Calculated properties

We ran HSE06 on r2SCAN geometries on substitutional Be on the Si site at the 30° Shockley partial dislocation in elemental silicon [Fd-3m, no. 227] (Burgers vector 1/6⟨112⟩, line along ⟨110⟩, glide plane (111), core structure: glide set, with its core atoms paired along the line, one defect per 15.4 Å of line) (remark: the same calculation in r2SCAN missed its lab check) and found that its binding energy to the dislocation (positive = attractive) for a mid-gap Fermi level, charge state -1 at the core and -2 in the bulk is 0.43 eV, its defect–dislocation binding energy for q = 0, positive for attraction is 0.90 eV, its defect–dislocation binding energy for q = -1, positive for attraction is 0.60 eV and its defect–dislocation binding energy for q = -2, positive for attraction is 0.21 eV. When ClF₃ on the (0001) surface of θ-TaN with a full NH layer in the positions of the next N (coverage 1.12 per nm², reacted: split into F2Cl (unbound) and HF (with H from the surface, unbound), 1 Cl-F bond opened) is calculated with rev-vdW-DF2 (remark: an idealized termination), the minimum F-H distance between adsorbate F and surface H is 1.00 Å. We ran r2SCAN+rVV10//rev-vdW-DF2 on the reaction SiH2I2* → SiH2I* + I* on Ni/Si-terminated NiSi(111) precovered with 1.9 acac per nm² (1.54 nm² cell, acac: acetylacetonate) (remark: not checked against measurements) and found that its reaction energy with each species adsorbed separately is -1.57 eV. When an O atom (bonded to 3 Ga at 1.79 to 1.94 Å) in amorphous In-Ga oxide (In:Ga = 2:1) (defect-free, quenched sample 7) is calculated with HSE06 on r2SCAN geometries (remark: such values missed their lab check; a learned potential made the glass), the ¹⁷O quadrupole coupling C_Q (eQV_zz/h) is 5.59 MHz. We ran harmonic transition-state theory on rev-vdW-DF2 on the reaction Ti(CH3)2Cp2* + H* → Ti(CH3)Cp2* + CH4* on N/Ti-terminated TiN(100) (remark: this method missed its lab check on barriers) and found that its common logarithm of the rate constant of the forward reaction in s⁻¹ per site, at 200 °C and unit coverages is 3.2, its common logarithm of the rate constant of the forward reaction in s⁻¹ per site, at 300 °C and unit coverages is 4.8, its common logarithm of the rate constant of the forward reaction in s⁻¹ per site, at 400 °C and unit coverages is 6.0 and its common logarithm of the rate constant of the back reaction in s⁻¹ per site, at 300 °C and unit coverages is -8.9. We ran rev-vdW-DF2 on OH on Cp-precovered Ir(211) (1.6 Cp/nm²) (surface cell area 1.82 nm²) (remark: this method missed its lab check on clean surfaces) and found that its formation energy w.r.t. H₂O(g) + H₂(g) is -0.58 eV. We ran r2SCAN+rVV10 on the etch step (*Ge)2(*SiH)Ge• + CH3F(g) → (*Ge)2(*SiH)GeF + CH3(g) (the dangling bond taking F from CH3F) on Si₀.₅Ge₀.₅(100)(2×1) with two H per dimer (one on each atom) (1.22 nm² surface cell) (remark: not checked against measurements; one random arrangement of the alloy) and found that its reactant adsorption energy (negative if bound) is -0.24 eV, its reaction energy from separated reactants to separated products is -0.08 eV, its adsorbed product complex energy with respect to the isolated reactants is -0.21 eV and its desorption energy of the gas-phase product is 0.13 eV. We ran PBEsol on HSE06 geometries on the C_O–Ge_Ga pair in β-gallia [C2/m, no. 12] (charge 0, spin 1/2, on the Ga site with 4 O at a mean 1.84 Å and the O site with 3 Ga at a mean 1.87 Å, about C1 symmetry, nucleus: O with 1 Ge at 1.79 Å and 2 Ga at 1.98 to 2.03 Å, 2.97 Å from the atom with the most spin) and found that its ¹⁷O Fermi contact term is -7.22 MHz, its A_dip(¹⁷O) (A∥ = A_iso + 2A_dip) is -3.49 MHz and its spin density integrated over the atom's Voronoi cell is 0.020 electrons. We ran harmonic transition-state theory on r2SCAN+rVV10//rev-vdW-DF2 on Al(CH₃)₂Cl* → Al(CH₃)Cl* + CH₃* on the (110) face of CoAl, Al/Co-terminated, with 3.3 PF₃ nm⁻² preadsorbed (surface cell area 0.91 nm²) (remark: the same calculation in rev-vdW-DF2 missed its lab check on clean surfaces' barriers; an adsorbate has partly split; the slab's lower magnetic state isn't used; may be too fast, as any rise to the separated fragments isn't counted) and found that its 200 °C forward rate constant, log10(k/s⁻¹) is 9.8, its 300 °C forward rate constant, log10(k/s⁻¹) is 10.2 and its 400 °C forward rate constant, log10(k/s⁻¹) is 10.4. When a Se atom (bonded to 4 W of the surface) of reacted H2Se (split into Se (on W) and 2 × H (on W)) on bare W(110) surface (adsorbed at a surface density of 0.88 × 10¹⁴ per cm²) is calculated with r2SCAN ΔSCF on r2SCAN+rVV10 geometries (remark: its lab check passed, but had no case like this; its calibration, in a metal, may not carry over; other products may be lower), the Se 3d5/2 BE (vs. EF, one-point calibration to experiment) is 54.36 eV. We ran r²SCAN on substitutional Mo on the Al sublattice at the Σ9 (221)/[1-10] STGB in CsCl-type NiAl (substituted for Al where the boundary is most open, one solute atom per 0.74 nm² of grain boundary) (remark: not checked against measurements) and found that its segregation energy relative to a substitutional site in bulk NiAl (negative = favorable segregation) is -0.45 eV. We ran rev-vdW-DF2 on the decomposition of chemisorbed or physisorbed Al(CH₃)F to surface-bound Al(CH₃) and F on Al/Ru-terminated RuAl(110) (remark: this method puts whole depositions too far uphill) and found that its reaction energy with each species adsorbed separately is 0.49 eV. We ran HSE06 ΔSCF on r2SCAN geometries on an O atom (neighbours Ga at 1.90 Å (which has 4 O), Ga at 1.93 Å (3 O), Zn at 2.06 Å (4 O), Zn at 2.20 Å (4 O); 2.77 Å from the defect) at an O vacancy holding one H (charge +1; as H on metal; the missing O was bonded to 2 Ga and 1 Zn; nearest metals Ga at 1.8 Å, Ga at 2.7 Å, Zn at 3.0 Å, Zn at 3.5 Å and Ga at 3.6 Å) in amorphous Ga-Zn mixed oxide with a molar Ga-to-Zn ratio of 1:1 (remark: not checked against measurements; a learned potential made the glass; without the cell's charged background, about 0.2 eV higher per unit of positive charge) and found that its EB(O 1s) − ⟨EB(O 1s, defect-free film)⟩ is 0.93 eV. When a Hf atom (in C4H13HfO4; bonded to 4 O, and to 2 O of the surface) of reacted Hf(OMe)4 (turned into C4H13HfO4 (with H from the slab, on O)) on amorphous SiO2 with 2.1 OSiMe3 and 2.1 OH per nm² (coverage 0.69 per nm²) is calculated with HSE06 ΔSCF on r2SCAN+rVV10 geometries (remark: not checked against measurements; one small patch, and a learned potential made the glass; the surface is metastable, as it has a lower form; other products may be lower; less sure for a transition metal in a compound), the ΔBE(Hf 4f7/2) relative to Hf coordinated to 4 O in gaseous Hf(OMe)4 is -0.75 eV. When the reaction O-H* + Y(EtCp)3 → O-Y(EtCp)2* + EtCpH (first ligand exchange) on bixbyite-structure Y₂O₃(111) surface hydroxylated with 3.1 bridge-bonded OH per nm² (1.94 nm² surface cell) is calculated with RPBE//r2SCAN+rVV10 (remark: not checked against measurements), the reaction energy from separated reactants to separated products is 0.30 eV, the best-site reaction energy including product desorption, from separated reactants to separated products (best of the sites found) is 0.02 eV, the product-complex energy relative to the separated reactants (products adsorbed, not yet desorbed) is 0.85 eV and the desorption energy of the gaseous product is -0.55 eV. We ran ωB97X-D3(BJ) on the protolysis transition state (ReF₆ + (CH₃)₃CNH₂ → Re((CH₃)₃CNH)F₅ + HF, gas phase) (doublet reaction channel) and found that its imaginary frequency ν‡ (absolute value) is 489 cm-1, its Hirshfeld group charge Q of the atoms originating from the first reactant is -0.21 e and its α minus β electron population on the first reactant's atoms is 0.99. We ran r2SCAN+rVV10 on the band of the symmetric C-H stretch of CH2 bonded to two C (mixed with the symmetric C-H stretch of CH3 bonded to C; one mode per cell) at the reacting site after the step O-H* + Si(nPr)Cl3 → O-Si(nPr)Cl2* + HCl on hydroxylated monoclinic HfO₂(-111) with terminal and bridging OH densities of 2.3 and 2.3 nm⁻² respectively (cell area 1.3 nm²) (remark: not checked against measurements; the product may have lower forms) and found that its IIR per cell (E ⊥ surface) is 24 km/mol. We ran r2SCAN on HSE06 geometries on P on C's site next to Ti on Si's site in 4H-SiC [P63mc] (4H polytype, charge 0, spin 1/2, on the quasi-cubic site of C and the quasi-cubic site of Si, about Cs symmetry, nucleus: C with 4 Si at 1.87 to 1.89 Å, 4.04 Å from the atom with the most spin, mean of 2 alike) (remark: not fully relaxed) and found that its spin density integrated over the atom's Voronoi cell is 0.012 electrons. When a bilayer of GaSe-type GaInSe2 (Se-In-Ga-Se from the bottom) on GaSe-type GaInSe2 (Se-Ga-In-Se from the bottom) sliding from AbbA BccB to AbbA CaaC stacking (sites lettered from the bottom, anions in capitals) is calculated with LDA (remark: not checked against measurements), the monolayer 2D elastic constant C11 is 66.6 N/m and the monolayer 2D elastic constant C12 is 17.5 N/m. When Nᵢ in monoclinic zirconium oxide (spin-polarized, total moment 1 μB at charge state +4 and 0 μB at charge state +3, not the lowest-energy structure but a metastable one at charge state +3) is calculated with HSE06 (remark: one charge is never the lowest (negative U)), the mass-weighted displacement ΔQ between charge states +4 and +3 is 2.19 amu^½ Å and the maximum ionic displacement between the +4 and +3 charge states is 0.26 Å. We ran r²SCAN on F_Te in zinc-blende cadmium(II) telluride (charge state +1) and found that its q_Bader(Cd) for one atom 5.3 Å from the defect center is 0.60 e and its average partial charge from Bader analysis of 4 tellurium atoms 5.4 Å away from the defect center is -0.58 e. When interstitial O near SiO₂-covered polar faces of GaN (3.0 Å into the GaN from interface 1, the Ga face, (0001), of GaN against SiO2, bonded to 4 Ga at charge +2, bonded to 3 Ga + 1 N at charge 0) is calculated with HSE06 (remark: one site in one model; includes a wider rearrangement of the stack; the defect moves or rebonds away from this site; this method missed its lab check), the Et − Ev (+1/0), a-SiO₂ is 3.36 eV and the energy from the +1/0 transition level up to the amorphous SiO₂ CBM is 4.12 eV. When a B atom (in BH2; bonded to 2 H, and to 3 Al of the surface) of the adsorbed product of the step BH3 → BH2* + H* on bare Al(111) (coverage 0.91 per nm²) is calculated with r2SCAN ΔSCF on r2SCAN+rVV10 geometries (remark: not checked against measurements; the product may have lower forms), the XPS chemical shift of B 1s vs. B bonded to 3 H in BH₃(g) (adsorbate-free surface work function added) is -6.42 eV, the B 1s binding-energy shift excluding final-state relaxation, with the pre-adsorption surface work function added (reference: B bonded to 3 H in gas-phase BH₃) is -0.95 eV and the final-state (FS) term of the B 1s CLS (ref. B bound to 3 H in BH₃ gas, adsorbate-free surface WF added) is -5.47 eV. We ran r2SCAN+rVV10 on rev-vdW-DF2 geometries on an ordered monolayer of the silanetriol C4H12O3Si (O-H* + R-Si(OH)3 → O-Si(OH)2R* + H2O, R = butyl) on hydroxylated wurtzite ZnO(0001), with 5.6 bridging OH per nm² (molecular coverage 3.7 nm⁻², 2 per periodic cell) (remark: this kind of calculation missed its lab check; the polar slab has an unscreened field; such changes were mostly too negative; the silanes aren't cross-linked; protons moved, so the layer isn't quite the equation's product; includes a rearrangement of the surface) and found that its surface-dipole contribution to the work function change on coating (vacuum-level step, no band bending) is 2.23 eV. We ran r2SCAN-D4/SMD//B3LYP-D4 on water-induced Si–O bond scission in aqueous Si(OSiH₃)(OH)₂-OH (a molecular model of SiO₂) (associative pathway in pure water, 3 extra explicit H2O) (remark: this method missed its lab check) and found that its Gibbs free energy of activation ΔG‡ at 25 °C for the greatest climb from the reactants or any previously reached minimum is 71.0 kJ/mol and its decadic logarithm of the Eyring–Polanyi rate per bond in s⁻¹ at 25 °C in neat water is 0.4. When an O atom (bonded to 2 Si at 1.63 to 1.65 Å with an angle of 168°; 2.9 Å from the defect's centre; 1.3 Å into the amorphous SiO2 from the interface) at a regular Si-Si bond with added N (charge 0; spin moment 1 μB; 1.2 Å into the Si from the interface) in a stack of nitrided SiO2 on Si(001) is calculated with HSE06 ΔSCF (remark: atoms' shifts narrowly missed their lab check; one small model of the interface; the mean of any spin-split line), the O 1s core-level shift relative to the same atom in the defect-free structure is -0.17 eV. When N_O defect near the interface between amorphous Al₂O₃ and the amorphous InGa₃Zn₂O₈ beneath it (d = 0.2 Å from interface 1 into a-InGa₃Zn₂O₈, first shell 1 Al / 1 Ga / 1 Zn) is calculated with TASK (remark: one site in one model; shallow levels aren't counted; a nearby site is lower; a lower state of another sort isn't counted; includes a wider rearrangement of the stack), the stable defect charge at EF − EV = 0, with EV that of a-InGa₃Zn₂O₈ is 4 e and the stable charge state at the CBM of amorphous InGa₃Zn₂O₈ is -1 e. When wz-ZnO:Na,In with 25% Na and 25% In as percentages of all cation sites (zero stress, single Zn₂₄Na₁₂In₁₂O₄₈ SQS, homogeneous polarization switching via the nonpolar h-BN-like phase) is calculated with r2SCAN+rVV10 (remark: not checked against measurements; the band's highest image may be no saddle), the ferroelectric switching barrier is 10.3 meV per formula unit. When Cr_Al in alpha-aluminium oxide (charge -1, spin 2, about C1 symmetry, nucleus: Al with 6 O at 1.85 to 1.99 Å, 3.47 Å from the atom with the most spin) is calculated with r2SCAN on HSE06 geometries, the e²qQ/h of ²⁷Al is -5.67 MHz and the spin density integrated over the atom's Voronoi cell is 0.003 electrons. We ran r²SCAN on Zn2SnO4 (P4122) with Sb on 6.25% of the Zn sites (1.5×10²¹ cm⁻³) (periodic array of neutral dopants, site beside 4 O, at the undoped r2SCAN lattice, site symmetry 2) (remark: not checked against measurements) and found that its average bond length around Sb is 2.133 Å, its minimum nearest-neighbour distance of Sb is 2.072 Å, its longest Sb nearest-neighbor bond length is 2.194 Å, its magnitude of the Sb off-centring from the lattice site is 0.05 Å, its mean bond distance between the atom to be replaced and its first neighbours in the perfect host crystal is 1.994 Å and its mean normal strain (εxx + εyy + εzz)/3 on freeing the cell is 0.846 %. When gaseous PtOCl2(CO)2 is calculated with ωB97M-V//ωB97X-D3(BJ) (remark: the singlet is spin-contaminated, so the true gap may be twice this; a species has a lower, rearranged form; strong spin-orbit coupling is left out), the singlet–triplet gap (ES − ET) is 7.7 kJ/mol. We ran LAK on r2SCAN geometries on an O atom (neighbours Zn at 1.91 Å (which has 3 O), Zn at 2.07 Å (4 O), Zn at 2.14 Å (4 O), In at 2.14 Å (5 O); 2.35 Å from the defect) at an O vacancy (charge +2; the missing O was bonded to 1 In and 3 Zn; nearest metals Zn at 1.7 Å, Zn at 1.9 Å, Zn at 2.5 Å, In at 2.7 Å and Zn at 3.3 Å) in amorphous In-Zn mixed oxide with a molar In-to-Zn ratio of 1:5 (remark: such values missed their lab check; a learned potential made the glass; includes a lasting rearrangement of the glass) and found that its ¹⁷O quadrupole coupling C_Q (eQV_zz/h) is -3.04 MHz and its asymmetry ηQ of the quadrupole coupling tensor is 0.62.